First-principles data

According to r2SCAN, Ca3V2O8 in No. 166 (remark: doubtful) has a direction-averaged hole mass m_h (harmonic mean) of 1.992 m0.
According to HSE06, S substituting for As in AgAl3As2Se2 in P-4m2 (1 in 8) has a theoretical largest energy gap near the Fermi level of 1.732 eV and a theoretical energy separation between the highest filled and lowest empty states of 0.000 eV.
According to PBEsol, a Co atom occupying an Al lattice site (CoAl) in MoAl12 in No. 204 (8.33% Co substitution) has a unit-cell edge length a of 7.432 angstrom, a mean dopant-site bond length (CN = 11) of 2.700 angstrom and a relative change in volume per atom of -4.111 %.
According to HSE06, a neutral Li interstitial in Sr2BeP2 in Cmc21 (30-atom cell) has a theoretical largest energy gap near the Fermi level of 0.233 eV and a theoretical energy separation between the highest filled and lowest empty states of 0.000 eV.
According to LDA, Mo substituting for V in rutile VO2 in P42/mnm (1 in 8) (remark: doubtful: it includes the strain energy of another functional's geometry) has an energy of substitution of 1.5 eV.
According to PBEsol, the (100) surface plane of RbLiZnO2 in No. 119 (5.2 Å thick layer) has a valence band maximum below the vacuum level of 3.6 eV.
According to PBEsol, the (10-10) surface plane of ScHfP2 in No. 166 (5.3 Å thick layer) has a density of states N(E) averaged over approximately E_F ± 0.2 eV of 0.743 states/eV per atom.
At the PBEsol level, a neutral Hf-on-Ta antisite (HfTa) in HfZrTaSi6 in No. 3 (vs. pure elements, 36 atoms/cell) shows a formation energy of 0.0 eV.
According to PBEsol, the (100) surface plane of BaMnRhP2 in No. 119 (7.8 Å thick layer) has a density of states N(E) averaged over approximately E_F ± 0.2 eV of 0.583 states/eV per atom, a spin polarization around the Fermi energy of -39.14 % and a largest atomic spin magnetic moment of 2.748 μB.
According to PBEsol, a neutral Ni-on-Sn antisite (6-fold site) in CuNi3Sn2Sb in Cm (35-atom cell) has a density of states N(E) averaged over approximately E_F ± 0.4 eV of 0.589 states/eV per atom.
According to HISS, the (001) surface plane of YGeBi in No. 63 (12.4 Å thick layer) has a workfunction of 3.8 eV.
According to N12, TiMo2 in No. 139 has a density of states N(E) averaged over approximately E_F ± 0.4 eV of 0.902 states/eV per atom.
At the r2SCAN+D3(BJ)-ATM level, a Sb atom occupying a P lattice site (SbP) (next to 1 Nb and 5 Ta) in TaNbP2 in No. 7 (1 in every 16 substituted) (remark: doubtful: it includes the strain energy of another functional's geometry) shows an energy of substitution of 2.9 eV.
At the HISS level, a nanosheet of InAlS3 in No. 36 (number of layers: 3) shows a theoretical smallest direct gap of 3.746 eV.
At the PBEsol level, the (010) surface plane of Ti2Ni2GeSi in No. 26 (14.0 Å thick layer) shows an E_surf of 2.6 J/m2.
According to PBEsol, YAgCuIn in No. 216 has a B_0 of 93 GPa.
According to r2SCAN+SOC, SrCa2YPd in No. 123 has a density of states N(E) averaged over approximately E_F ± 0.4 eV of 0.854 states/eV per atom.
At the LDA level, Pu2Ni2Sn in No. 127 (remark: not the ground state) shows a density of states N(E) averaged over approximately E_F ± 0.2 eV of 3.210 states/eV per atom, a spin polarization around the Fermi energy of 82.61 % and a largest atomic spin magnetic moment of 4.586 μB.
At the r2SCAN+rVV10 level, the (110) surface plane of Hf2TaNi in No. 123 (13.2 Å thick layer) shows a workfunction of 4.3 eV.
According to PBEsol, Au3Bi5Sb in No. 157 has a density of states N(E) averaged over approximately E_F ± 0.2 eV of 0.476 states/eV per atom, a G_VRH of 12.38 GPa, an aggregate Young's modulus Y (VRH) of 34.83 GPa, an elastic stiffness constant C11 of 82.25 GPa, an elastic stiffness constant C12 of 43.48 GPa and an elastic stiffness constant C13 of 58.26 GPa.
According to PET-OMat-S (machine-learned potential), a neutral Sb vacancy (site 1 of 6) in InGaSb2 in Pm (24-atom cell, from the pure elements) has a formation energy of 2.1 eV.
According to MACE-MPA-0 (machine-learned potential), a Pt atom occupying a Pd lattice site (PtPd) in PdCu2Sn2 in No. 187 (1 in every 6 substituted) has an energy of substitution of 0.0 eV.
At the HSE12s level, the (11-20) surface plane of Cr2AlC in No. 166 (8.4 Å thick layer) shows a magnetic moment of 1.4 μB per atom.
At the HSE06+D3(BJ) level, a Se atom occupying a S lattice site (SeS) in BSF in No. 11 (1 in every 16 substituted) (remark: doubtful: it includes the strain energy of another functional's geometry) shows an energy of substitution of 0.8 eV.